Calculated properties

NaAl$_2$O$_2$N (space group #194) by r²SCAN → bulk modulus B$_0$ 178 GPa
K$_2$BaAu$_4$ (space group #166) by r²SCAN → bulk modulus B$_0$ 13 GPa
HgZr$_4$N$_3$ (space group #160) by r²SCAN → bulk modulus B$_0$ 188 GPa
Ta$_2$CS$_2$ (tantalum carbosulfide) (space group #156) by r²SCAN+rVV10 → bulk modulus B$_0$ 82 GPa
Mg$_2$AlNbO$_6$ (space group #146) by r²SCAN → bulk modulus B$_0$ 176 GPa
ScZrBi$_2$ (space group #187) by r²SCAN+rVV10 → bulk modulus B$_0$ 74 GPa
Ba$_5$Sr$_2$O$_5$(O$_2$)$_2$ (space group #139) by r²SCAN → bulk modulus B$_0$ 78 GPa
ordered MgTe$_{0.2}$Se$_{0.6}$S$_{0.2}$ (space group #1) by r²SCAN → bulk modulus B$_0$ 49 GPa
Ti$_5$Ga$_2$ (space group #11) by GGA-PBEsol → bulk modulus B$_0$ 125 GPa
Zn$_2$InSbTe$_2$ (space group #44) by r²SCAN+rVV10 → bulk modulus B$_0$ 48 GPa
Ru$_2$B (space group #187) by r²SCAN → bulk modulus B$_0$ 321 GPa
Na2Ta3N4 (space group P-3m1) by r²SCAN+rVV10 → bulk modulus B$_0$ 114 GPa